First-principles data

the second transition state in the aqueous cleavage of the Al-P bond of AlCl2(H2O)-PH2 (a cluster model of AlP) by water, 3 further explicit waters, in pure water, hydrolysis; at this point: Al-P breaks by B3LYP-D4/C-PCM → length of the Al–P bond to the leaving group 3.053 Å, modulus of the imaginary frequency ω_i 83 cm^-1
Ru (P63/mmc), Al-P pair (Al on Ru's site and P on Ru's site), 96-site supercell by r²SCAN → Al–P interatomic distance (most energetically favourable geometry identified) 2.90 Å